Simulation summary

* Sc8In2AlGa [Imm2]: SG4 density of states within about 0.4 eV of the Fermi level 1.153 states/eV per atom
* Au₁₆Al₇Ge [Cmmm], middle pair: r2SCAN+D3(BJ) density of states within about 0.4 eV of the Fermi level 0.228 states/eV per atom, interaction energy of the pair (negative for attraction) -0.037 eV